the study of adsorption in HSE06 (starting from r²SCAN's structures) run on TaNbSnC (P-3m1, trigonal), (0001) surface plane finished: adsorption energy E_ads of H at the HSE06 level = 0.13 eV
the study of adsorption in HSE06 (starting from r²SCAN's structures) run on Cu7Ge (P-6m2, hexagonal), (10-10) surface plane finished: adsorption energy E_ads of H at the HSE06 level = -0.21 eV, adsorption energy E_ads of S at the HSE06 level = -1.20 eV, hydrogen adsorption energy minus sulfur adsorption energy with the HSE06 hybrid functional = 0.99 eV
the study of adsorption in HSE06 (starting from r²SCAN's structures) run on ScNi3Al2 (P-3m1, trigonal), (01-12) surface plane finished: adsorption energy E_ads of H at the HSE06 level = -1.00 eV, adsorption energy E_ads of N at the HSE06 level = -1.80 eV, hydrogen adsorption energy minus nitrogen adsorption energy with the HSE06 hybrid functional = 0.80 eV
the study of adsorption in HSE06 (starting from r²SCAN's structures) run on Hf7Ge8 (P21, monoclinic), (0 0 1) surface plane finished: adsorption energy E_ads of H at the HSE06 level = -0.58 eV, adsorption energy E_ads of N at the HSE06 level = -1.07 eV, hydrogen adsorption energy minus nitrogen adsorption energy with the HSE06 hybrid functional = 0.50 eV
the study of adsorption in HSE06 (starting from r²SCAN's structures) run on Sr2FeCrO5 (Pmc21, orthorhombic), (0 1 0) surface plane finished: adsorption energy E_ads of H at the HSE06 level = -1.00 eV
the study of adsorption in HSE06 (starting from r²SCAN's structures) run on CuAlTe2 (I-42d), (110) surface finished: adsorption energy E_ads of H at the HSE06 level = 0.63 eV, HSE06 adsorption energy of CO = -0.49 eV, ΔE_ads(H) − ΔE_ads(CO) (HSE06) = 1.13 eV
the study of adsorption in HSE06 (starting from r²SCAN's structures) run on Ta8W7Au6 (Fmmm, orthorhombic), (0 0 1) surface plane finished: adsorption energy E_ads of H at the HSE06 level = -0.12 eV
the study of adsorption in HSE06 (starting from r²SCAN+rVV10's structures) run on CoGa3 (P42/mnm, tetragonal), (1 1 1) surface plane (remark: on one of two sides that nearly tie) finished: adsorption energy E_ads of H at the HSE06 level = -0.52 eV
the study of adsorption in HSE06 (starting from r²SCAN's structures) run on W3Al (P4/mmm, tetragonal), (1 1 0) surface plane finished: adsorption energy E_ads of H at the HSE06 level = -1.03 eV
the study of adsorption in HSE06 (starting from r²SCAN's structures) run on Hf5Ge4 (Pnma, orthorhombic), (0 1 0) surface plane finished: adsorption energy E_ads of H at the HSE06 level = -1.20 eV, adsorption energy E_ads of N at the HSE06 level = -2.01 eV, hydrogen adsorption energy minus nitrogen adsorption energy with the HSE06 hybrid functional = 0.80 eV
the study of adsorption in HSE06 (starting from r²SCAN's structures) run on MgPt2Al2 (P-3m1, trigonal), (01-11) surface plane finished: adsorption energy E_ads of H at the HSE06 level = -0.43 eV
the study of adsorption in HSE06 (starting from r²SCAN+rVV10's structures) run on Li3Rh4AgCd4Sn4 (P-43m), (110) surface (remark: on one of two sides that nearly tie) finished: adsorption energy E_ads of H at the HSE06 level = -0.40 eV
the study of adsorption in HSE06 (starting from r²SCAN's structures) run on Zr3In (Pm-3m, cubic), (1 1 1) surface plane finished: adsorption energy E_ads of H at the HSE06 level = -1.36 eV
the study of adsorption in HSE06 (starting from r²SCAN's structures) run on Ni10Ir5OsTe32 (C2/m, monoclinic), (0 0 1) surface plane finished: adsorption energy E_ads of H at the HSE06 level = -0.02 eV, adsorption energy E_ads of S at the HSE06 level = 0.71 eV, hydrogen adsorption energy minus sulfur adsorption energy with the HSE06 hybrid functional = -0.73 eV
the study of adsorption in HSE06 (starting from r²SCAN+rVV10's structures) run on Cs3VSe4 (Pnma, orthorhombic), (0 1 0) surface plane, slab: large finished: adsorption energy E_ads of H at the HSE06 level = 0.15 eV
the study of adsorption in HSE06 (starting from r²SCAN's structures) run on Pd4Sb (C2/m, monoclinic), (0 0 1) surface plane finished: adsorption energy E_ads of H at the HSE06 level = -0.54 eV, adsorption energy E_ads of S at the HSE06 level = -0.30 eV, hydrogen adsorption energy minus sulfur adsorption energy with the HSE06 hybrid functional = -0.24 eV
the study of adsorption in HSE06 (starting from r²SCAN+rVV10's structures) run on Li3SbS4 (I-42m), (101) surface finished: adsorption energy E_ads of H at the HSE06 level = 0.41 eV
the study of adsorption in HSE06 (starting from r²SCAN's structures) run on BaCu4AsS2 (P4/mmm), (102) surface finished: adsorption energy E_ads of H at the HSE06 level = 0.39 eV, HSE06 adsorption energy of CH3 = 1.07 eV, ΔE_ads(H) − ΔE_ads(CH3) (HSE06) = -0.68 eV
the study of adsorption in HSE06 (starting from r²SCAN's structures) run on PdCu47Ge6 (P1, triclinic), (0 0 1) surface plane (remark: on one of two sides that nearly tie) finished: adsorption energy E_ads of H at the HSE06 level = 0.35 eV, ΔE_ads(H) − ΔE_ads(CO) (HSE06) = 0.87 eV
the study of adsorption in HSE06 (starting from r²SCAN's structures) run on Ni2Sb (C2/m, monoclinic), (1 0 0) surface plane finished: adsorption energy E_ads of H at the HSE06 level = 0.04 eV, HSE06 adsorption energy of CO = -1.12 eV, ΔE_ads(H) − ΔE_ads(CO) (HSE06) = 1.16 eV
the study of adsorption in HSE06 (starting from r²SCAN+rVV10's structures) run on KPtVO4 (C2/m), (001) surface, slab: large finished: adsorption energy E_ads of H at the HSE06 level = 0.16 eV
the study of adsorption in HSE06 (starting from r²SCAN's structures) run on Hf2TaMoC4 (P63/mmc), (10-10) surface finished: adsorption energy E_ads of H at the HSE06 level = -0.85 eV, adsorption energy E_ads of N at the HSE06 level = -1.09 eV, hydrogen adsorption energy minus nitrogen adsorption energy with the HSE06 hybrid functional = 0.24 eV
the study of adsorption in HSE06 (starting from r²SCAN+rVV10's structures) run on Nb3Si5As (C2, monoclinic), (0 0 1) surface plane finished: adsorption energy E_ads of H at the HSE06 level = -0.42 eV
the study of adsorption in HSE06 (starting from r²SCAN's structures) run on Ir6Pt2B8IBr2 (P-1, triclinic), (0 0 1) surface plane finished: adsorption energy E_ads of H at the HSE06 level = -0.37 eV